Relaxed structures from a DFT study of RuCl2(CO)3 adsorbed on Ru(0001) precovered with 13.2 Al per nm²

They can include metastable forms and reference structures, such as a clean host or a free molecule. Learned potentials proposed many of the starting structures, and made any amorphous part.

A slab (Al21C3Cl2O3Ru101), relaxed in rev-vdW-DF2 with the first 50 atoms held:
130
Lattice="13.5531 0 0 -6.7765 11.7373 0 0 0 27.5" pbc="T T F"
Ru 0 1.565 6
Ru 2.711 1.565 6
Ru 5.421 1.565 6
Ru 8.132 1.565 6
Ru 10.842 1.565 6
Ru -1.355 3.912 6
Ru 1.355 3.912 6
Ru 4.066 3.912 6
Ru 6.777 3.912 6
Ru 9.487 3.912 6
Ru -2.711 6.26 6
Ru 0 6.26 6
Ru 2.711 6.26 6
Ru 5.421 6.26 6
Ru 8.132 6.26 6
Ru -4.066 8.607 6
Ru -1.355 8.607 6
Ru 1.355 8.607 6
Ru 4.066 8.607 6
Ru 6.776 8.607 6
Ru -5.421 10.955 6
Ru -2.711 10.955 6
Ru 0 10.955 6
Ru 2.711 10.955 6
Ru 5.421 10.955 6
Ru 1.355 0.782 8.138
Ru 4.066 0.782 8.138
Ru 6.777 0.782 8.138
Ru 9.487 0.782 8.138
Ru 12.198 0.782 8.138
Ru 0 3.13 8.138
Ru 2.711 3.13 8.138
Ru 5.421 3.13 8.138
Ru 8.132 3.13 8.138
Ru 10.843 3.13 8.138
Ru -1.355 5.477 8.138
Ru 1.355 5.477 8.138
Ru 4.066 5.477 8.138
Ru 6.777 5.477 8.138
Ru 9.487 5.477 8.138
Ru -2.711 7.825 8.138
Ru 0 7.825 8.138
Ru 2.711 7.825 8.138
Ru 5.421 7.825 8.138
Ru 8.132 7.825 8.138
Ru -4.066 10.172 8.138
Ru -1.355 10.172 8.138
Ru 1.355 10.172 8.138
Ru 4.066 10.172 8.138
Ru 6.777 10.172 8.138
Ru 8.136 1.554 10.246
Ru 10.844 1.553 10.249
Ru -1.352 3.911 10.219
Ru 1.356 3.917 10.246
Ru 6.777 3.913 10.235
Ru 9.485 3.91 10.226
Ru -2.715 6.263 10.226
Ru 0.004 6.263 10.228
Ru 5.425 6.259 10.246
Ru -1.357 8.609 10.231
Ru -5.415 10.959 10.233
Ru -2.704 10.958 10.235
Ru -0.003 1.563 10.269
Ru 2.704 1.565 10.254
Ru 5.421 1.563 10.251
Ru 4.069 3.921 10.252
Ru 2.71 6.264 10.265
Ru 8.133 6.263 10.268
Ru -4.072 8.602 10.251
Ru 1.358 8.607 10.262
Ru 4.062 8.616 10.267
Ru 6.779 8.597 10.254
Ru 0.004 10.955 10.256
Ru 2.714 10.954 10.262
Ru 5.416 10.954 10.263
Ru 8.139 3.141 12.329
Ru 10.851 3.152 12.32
Ru -1.367 5.465 12.321
Ru -2.715 7.807 12.326
Ru 6.815 10.164 12.343
Ru 1.36 0.776 12.379
Ru 4.067 0.795 12.367
Ru 6.775 0.801 12.394
Ru 9.486 0.814 12.42
Ru 12.203 0.797 12.426
Ru -0.006 3.148 12.357
Ru 2.714 3.137 12.371
Ru 5.434 3.14 12.363
Ru 6.786 5.443 12.387
Ru 9.523 5.447 12.366
Ru 1.341 5.479 12.383
Ru 4.081 5.485 12.382
Ru -0.036 7.809 12.38
Ru 2.7 7.819 12.421
Ru 5.432 7.811 12.39
Ru -4.056 10.175 12.363
Ru -1.356 10.156 12.371
Ru 1.343 10.169 12.423
Ru 8.148 7.827 12.485
Ru 4.078 10.182 12.471
Al 8.111 4.549 14.434
Al 6.637 6.906 14.398
Al -3.905 6.97 14.439
Al 4.198 8.502 14.439
Al -5.372 9.592 14.419
Al -2.813 10.949 14.411
Al 5.688 10.881 14.414
Al 2.665 1.571 14.47
Al 0.012 1.664 14.455
Al 5.398 1.653 14.493
Al 8.112 1.789 14.488
Al 10.854 1.842 14.466
Al 1.328 3.906 14.47
Al 4.208 4.013 14.459
Al -2.459 4.545 14.452
Al -0.204 6.14 14.462
Al 2.701 6.206 14.498
Al -1.591 8.524 14.476
Al 1.208 8.525 14.475
Al -0.085 10.956 14.488
Al 2.667 11.041 14.456
C 4.178 9.768 16.102
O 3.149 10.569 16.179
Cl 6.19 7.196 16.561
Cl -4.989 9.711 16.64
Ru 5.916 9.856 16.885
C 5.791 11.626 17.363
O 12.452 0.971 17.765
C 5.709 9.348 18.743
O 5.425 9.164 19.843

A slab (Al21C3Cl2O3Ru101), relaxed in rev-vdW-DF2 with the first 50 atoms held:
130
Lattice="13.5531 0 0 -6.7765 11.7373 0 0 0 27.5" pbc="T T F"
Ru 0 1.565 6
Ru 2.711 1.565 6
Ru 5.421 1.565 6
Ru 8.132 1.565 6
Ru 10.842 1.565 6
Ru -1.355 3.912 6
Ru 1.355 3.912 6
Ru 4.066 3.912 6
Ru 6.777 3.912 6
Ru 9.487 3.912 6
Ru -2.711 6.26 6
Ru 0 6.26 6
Ru 2.711 6.26 6
Ru 5.421 6.26 6
Ru 8.132 6.26 6
Ru -4.066 8.607 6
Ru -1.355 8.607 6
Ru 1.355 8.607 6
Ru 4.066 8.607 6
Ru 6.776 8.607 6
Ru -5.421 10.955 6
Ru -2.711 10.955 6
Ru 0 10.955 6
Ru 2.711 10.955 6
Ru 5.421 10.955 6
Ru 1.355 0.782 8.138
Ru 4.066 0.782 8.138
Ru 6.777 0.782 8.138
Ru 9.487 0.782 8.138
Ru 12.198 0.782 8.138
Ru 0 3.13 8.138
Ru 2.711 3.13 8.138
Ru 5.421 3.13 8.138
Ru 8.132 3.13 8.138
Ru 10.843 3.13 8.138
Ru -1.355 5.477 8.138
Ru 1.355 5.477 8.138
Ru 4.066 5.477 8.138
Ru 6.777 5.477 8.138
Ru 9.487 5.477 8.138
Ru -2.711 7.825 8.138
Ru 0 7.825 8.138
Ru 2.711 7.825 8.138
Ru 5.421 7.825 8.138
Ru 8.132 7.825 8.138
Ru -4.066 10.172 8.138
Ru -1.355 10.172 8.138
Ru 1.355 10.172 8.138
Ru 4.066 10.172 8.138
Ru 6.777 10.172 8.138
Ru 10.844 1.544 10.24
Ru 8.135 1.554 10.245
Ru -1.355 3.912 10.23
Ru 4.064 3.91 10.25
Ru 6.773 3.918 10.234
Ru 9.479 3.919 10.242
Ru -2.728 6.263 10.241
Ru 0.013 6.267 10.232
Ru 5.426 6.256 10.227
Ru -4.073 8.603 10.249
Ru -1.346 8.609 10.242
Ru 4.061 8.612 10.242
Ru -5.42 10.965 10.244
Ru -2.705 10.956 10.234
Ru 2.714 10.956 10.243
Ru 5.417 10.954 10.235
Ru -0.001 1.571 10.264
Ru 2.715 1.562 10.259
Ru 5.424 1.561 10.259
Ru 1.353 3.912 10.26
Ru 2.718 6.261 10.252
Ru 8.136 6.259 10.281
Ru 1.354 8.602 10.266
Ru 6.781 8.605 10.251
Ru 0 10.953 10.259
Ru 8.123 3.114 12.325
Ru 10.838 3.117 12.305
Ru -1.36 5.479 12.304
Ru -2.705 7.833 12.341
Ru 5.414 7.82 12.334
Ru -4.08 10.176 12.337
Ru 6.79 10.172 12.325
Ru 1.354 0.777 12.389
Ru 4.07 0.774 12.389
Ru 6.792 0.788 12.413
Ru 9.487 0.782 12.397
Ru 12.21 0.786 12.417
Ru -0.01 3.147 12.371
Ru 2.72 3.132 12.383
Ru 5.437 3.14 12.373
Ru 1.361 5.469 12.403
Ru 4.094 5.478 12.362
Ru 6.762 5.47 12.388
Ru 0.006 7.806 12.407
Ru 2.728 7.823 12.401
Ru -1.36 10.172 12.394
Ru 1.362 10.165 12.408
Ru 4.083 10.167 12.399
Ru 9.509 5.446 12.535
Ru 8.117 7.859 12.473
Al -2.431 4.491 14.355
Al 7.951 4.498 14.396
Al -0.138 5.987 14.44
Al 6.564 7.029 14.402
Al -3.932 7.16 14.381
Al -1.442 8.52 14.418
Al 2.722 1.527 14.468
Al 0.037 1.619 14.492
Al 5.441 1.641 14.488
Al 8.188 1.737 14.5
Al 10.931 1.764 14.452
Al 1.43 3.891 14.507
Al 4.236 4.005 14.464
Al 2.818 6.229 14.473
Al 1.347 8.544 14.516
Al 4.227 8.555 14.482
Al -5.456 9.729 14.453
Al -2.886 10.891 14.456
Al -0.029 10.945 14.506
Al 5.617 10.898 14.467
Al 2.787 10.99 14.49
Ru -0.717 3.691 16.188
Cl 7.208 5.721 16.29
Cl -2.801 7.616 16.328
C 11.178 4.094 17.047
C -0.318 2.121 17.207
C 0.395 4.882 17.17
O 10.245 4.32 17.697
O -0.107 1.255 17.946
O 1.02 5.542 17.887

A slab (Al21C3Cl2O3Ru101), relaxed in rev-vdW-DF2 with the first 50 atoms held:
130
Lattice="13.5531 0 0 -6.7765 11.7373 0 0 0 27.5" pbc="T T F"
Ru 0 1.565 6
Ru 2.711 1.565 6
Ru 5.421 1.565 6
Ru 8.132 1.565 6
Ru 10.842 1.565 6
Ru -1.355 3.912 6
Ru 1.355 3.912 6
Ru 4.066 3.912 6
Ru 6.777 3.912 6
Ru 9.487 3.912 6
Ru -2.711 6.26 6
Ru 0 6.26 6
Ru 2.711 6.26 6
Ru 5.421 6.26 6
Ru 8.132 6.26 6
Ru -4.066 8.607 6
Ru -1.355 8.607 6
Ru 1.355 8.607 6
Ru 4.066 8.607 6
Ru 6.776 8.607 6
Ru -5.421 10.955 6
Ru -2.711 10.955 6
Ru 0 10.955 6
Ru 2.711 10.955 6
Ru 5.421 10.955 6
Ru 1.355 0.782 8.138
Ru 4.066 0.782 8.138
Ru 6.777 0.782 8.138
Ru 9.487 0.782 8.138
Ru 12.198 0.782 8.138
Ru 0 3.13 8.138
Ru 2.711 3.13 8.138
Ru 5.421 3.13 8.138
Ru 8.132 3.13 8.138
Ru 10.843 3.13 8.138
Ru -1.355 5.477 8.138
Ru 1.355 5.477 8.138
Ru 4.066 5.477 8.138
Ru 6.777 5.477 8.138
Ru 9.487 5.477 8.138
Ru -2.711 7.825 8.138
Ru 0 7.825 8.138
Ru 2.711 7.825 8.138
Ru 5.421 7.825 8.138
Ru 8.132 7.825 8.138
Ru -4.066 10.172 8.138
Ru -1.355 10.172 8.138
Ru 1.355 10.172 8.138
Ru 4.066 10.172 8.138
Ru 6.777 10.172 8.138
Ru 8.134 1.557 10.246
Ru 10.846 1.561 10.235
Ru -1.354 3.909 10.228
Ru 6.779 3.92 10.249
Ru 0.003 6.262 10.231
Ru 5.427 6.259 10.248
Ru -1.351 8.608 10.249
Ru 1.359 8.604 10.242
Ru 4.061 8.612 10.246
Ru -5.423 10.957 10.227
Ru -2.706 10.956 10.231
Ru 0 10.955 10.242
Ru 2.713 10.953 10.239
Ru 5.418 10.959 10.234
Ru 0.001 1.563 10.254
Ru 2.712 1.563 10.252
Ru 5.42 1.568 10.252
Ru 1.355 3.914 10.252
Ru 4.07 3.914 10.251
Ru 9.485 3.919 10.256
Ru -2.725 6.258 10.258
Ru 2.711 6.257 10.251
Ru 8.135 6.262 10.289
Ru -4.069 8.597 10.252
Ru 6.78 8.601 10.255
Ru 10.858 3.131 12.325
Ru -1.353 5.46 12.327
Ru -4.072 10.178 12.324
Ru 6.787 10.178 12.322
Ru 1.359 0.771 12.37
Ru 4.065 0.772 12.387
Ru 6.775 0.778 12.383
Ru 9.505 0.781 12.384
Ru 12.205 0.784 12.401
Ru -0.004 3.132 12.369
Ru 2.716 3.128 12.372
Ru 5.438 3.135 12.377
Ru 8.135 3.112 12.357
Ru 1.346 5.475 12.383
Ru 4.081 5.482 12.372
Ru 6.755 5.485 12.434
Ru -2.702 7.826 12.358
Ru 0 7.812 12.385
Ru 2.717 7.82 12.387
Ru 5.425 7.819 12.364
Ru -1.362 10.171 12.384
Ru 1.361 10.169 12.385
Ru 4.08 10.175 12.386
Ru 9.516 5.45 12.526
Ru 8.125 7.863 12.497
Al 8.151 1.649 14.435
Al 4.208 3.991 14.445
Al -2.421 4.504 14.435
Al 7.95 4.502 14.395
Al -3.926 7.141 14.432
Al -1.447 8.551 14.448
Al 4.17 8.561 14.445
Al -5.439 9.753 14.421
Al 2.677 1.546 14.471
Al 0.037 1.586 14.471
Al 5.408 1.626 14.485
Al 10.877 1.764 14.478
Al 1.323 3.892 14.471
Al -0.179 6.146 14.475
Al 2.75 6.214 14.47
Al 6.57 7.062 14.514
Al 1.342 8.574 14.484
Al -2.893 10.863 14.472
Al 5.601 10.895 14.463
Al -0.034 10.952 14.484
Al 2.77 10.979 14.476
Cl 7.696 4.333 16.641
Cl -3.99 7.217 16.705
Ru 7.129 6.727 17.155
C 5.319 6.327 17.349
C 6.726 8.534 17.435
O 4.213 6.101 17.599
O 6.442 9.606 17.756
C 7.596 6.388 19.053
O 7.682 6.267 20.19
